DFT results

ScPt2Ga in P63/mmc by HSEsol (remark: without LO-TO splitting) => top zone-centre optical mode 226 cm⁻¹
GeNbTi in Pmm2, #25 by HISS => DOS near EF (about ±0.2 eV) 0.384 states/eV per atom